atomic O adsorbed on hydroxylated monoclinic HfO2(-111), with 2.3 terminal OH, 2.3 bridging OH and 2.3 H2O per nm², 0.76/nm² coverage / r²SCAN+rVV10 / length of the shortest adsorbate-to-surface O-Hf bond: 2.12 Å / minimum O_ads–O_surf bond length: 1.48 Å